Q: What does r²SCAN give for SnCu8(001) (I4/mmm) (d_slab = 7.4 Å)?
A: The calculated electronic band gap is 0.0 eV.

Q: What does r²SCAN give for MgCa5Te5S (Cm)?
A: The reciprocal of the direction-averaged inverse hole effective mass is 0.438 m0 and the formation energy referenced to the C2/m phases of Ca5MgS6 and Ca5MgTe6 is 32.56 meV per atom.

Task: estimate the HSE result for BiFr2F6(10-10) (P-3m1) (d_slab = 11.4 Å).
Answer: work function 5.3 eV

Q: What does GGA-PBEsol give for PbLi2Rb2O4(010) (C2/m) (d_slab = 6.9 Å)?
A: The electron affinity χ is 3.3 eV.